- Ir(100) + 6.8 O/nm² (adsorbed on the bare surface), reaction 1/2 O2(g) → O(surface), surface unit cell of 1.18 nm²: RPBE//r²SCAN+rVV10 (remark: r2SCAN+rVV10 missed its lab check) mean reaction energy (from zero up to this coverage) -1.66 eV, mean reaction energy (from 3.4 per nm² up to this coverage) -1.65 eV
- (2×1)-reconstructed Ge(100) with OH/H-capped dimers (one of each per dimer, every OH on the same side of the row) after OH→Cl exchange of 3.1 per nm², reaction OH(surface) + 1/2 Cl2(g) → Cl(surface) + 1/2 O2(g) + 1/2 H2(g), surface unit cell of 1.28 nm²: r²SCAN+rVV10 (remark: this method missed its lab check on metals) mean reaction energy (from zero up to this coverage) 0.92 eV